{"compound": "ordered KI0.75Cl0.25", "space_group": "#221", "method": "AM05", "electron effective mass [electron masses]": 0.37}
{"compound": "AgNi2GaF8", "space_group": "Cmmm", "method": "GGA-PBEsol", "remark": "doubtful: the gap is so narrow that the bands may be inverted", "electron effective mass [electron masses]": 1.49}
{"compound": "CdHgGeSiP4", "space_group": "I-4", "method": "DFT-LDA", "electron effective mass [electron masses]": 0.18}
{"compound": "C2 F1 K1 O6 Pb2", "space_group": "#194", "system": "nanosheet, 1L", "method": "vdW-DF-C09", "electron effective mass [electron masses]": 1.91}
{"compound": "Mg6Te5Se", "space_group": "C2/m", "method": "GGA-PBEsol", "remark": "doubtful", "electron effective mass [electron masses]": 0.22}
{"compound": "C1 O8 Si3", "space_group": "#5", "method": "WC", "electron effective mass [electron masses]": 1.28}
{"compound": "Be1 Cd4 S5", "space_group": "#82", "method": "r²SCAN", "electron effective mass [electron masses]": 0.19}
{"compound": "Pb1 Sr3 Te4", "space_group": "#123", "method": "r²SCAN", "electron effective mass [electron masses]": 0.18}
{"compound": "Mn1 O6 Sr2 Te1", "space_group": "#87", "method": "r²SCAN", "remark": "not the ground state", "electron effective mass [electron masses]": 0.41}
{"compound": "Al1 K1 S2", "space_group": "#15", "method": "GGA-PBEsol", "electron effective mass [electron masses]": 0.33}
{"compound": "ordered La2Te0.75S2.25", "space_group": "#5", "method": "GGA-PBEsol", "electron effective mass [electron masses]": 0.74}
{"compound": "ordered BaSrSi0.75Ge0.25", "space_group": "#215", "method": "r²SCAN", "electron effective mass [electron masses]": 1.12}
{"compound": "ordered Cu2Mo1.5W0.5O7", "space_group": "#1", "method": "GGA-PBEsol", "remark": "doubtful: the cell isn't fully relaxed", "electron effective mass [electron masses]": 2.15}
{"compound": "Cl3 Rb1", "space_group": "#2", "method": "r²SCAN", "remark": "doubtful", "electron effective mass [electron masses]": 0.68}
{"compound": "Ge1 Hg1 Rb2 Se4", "space_group": "#82", "method": "r²SCAN", "electron effective mass [electron masses]": 0.33}
{"compound": "Cd2Zn2S3Se", "space_group": "Cm", "method": "GGA-PBEsol", "electron effective mass [electron masses]": 0.13}
{"compound": "BaNb2O6", "space_group": "Pbam", "method": "GGA-PBEsol", "electron effective mass [electron masses]": 0.95}
{"compound": "Ca1 Mg1 P2 Se6", "space_group": "#146", "system": "nanosheet, 4-layer slab", "method": "MGGAC", "electron effective mass [electron masses]": 0.47}
{"compound": "Hf1 Pt1 Se6 Sn1", "space_group": "#146", "system": "nanosheet, 2-layer slab", "method": "rVV10", "electron effective mass [electron masses]": 1.36}
{"compound": "In1 Rb1 S1 Se1", "space_group": "#10", "method": "HSE", "electron effective mass [electron masses]": 0.19}
{"compound": "KIrTeSe", "space_group": "C2/m", "method": "r²SCAN", "remark": "doubtful", "electron effective mass [electron masses]": 0.32}
{"compound": "ordered MgAl1.5In0.5Te4", "space_group": "#6", "method": "WC", "electron effective mass [electron masses]": 0.18}
{"compound": "AgBSe2", "space_group": "P-1", "method": "r2SCAN+D3(BJ)", "electron effective mass [electron masses]": 0.33}
{"compound": "Sb6 Se1 Te8", "space_group": "#12", "method": "HISS", "electron effective mass [electron masses]": 0.11}
{"compound": "ordered CdSe0.5Te0.5", "space_group": "#122", "method": "mBJ", "electron effective mass [electron masses]": 0.15}
{"compound": "BaSrCdAs2", "space_group": "Cmc21", "method": "r2SCAN+D3(BJ)-ATM", "electron effective mass [electron masses]": 0.16}
{"compound": "ordered Ba0.5Sr0.5CdCr2O8", "space_group": "#115", "method": "r²SCAN", "remark": "doubtful: two programs disagree under PBEsol", "electron effective mass [electron masses]": 4.41}
{"compound": "I6 Sn1 Sr2", "space_group": "#12", "method": "HISS+SOC", "electron effective mass [electron masses]": 0.66}
{"compound": "Cl6 Cs2 K1 Rh1", "space_group": "#225", "method": "r2SCAN+SOC", "electron effective mass [electron masses]": 0.98}
{"compound": "Br6 Mg1 Sn1", "space_group": "#148", "method": "GGA-PBEsol", "remark": "doubtful: it relaxed to a cell whose proportions differ from the given one's by over 8%", "electron effective mass [electron masses]": 0.35}
{"compound": "Br1 Cs1 I2 K2", "space_group": "#65", "method": "MS-PBEl", "electron effective mass [electron masses]": 0.40}
{"compound": "γ-H4NBr", "method": "r2SCAN+D3(BJ)", "electron effective mass [electron masses]": 0.34}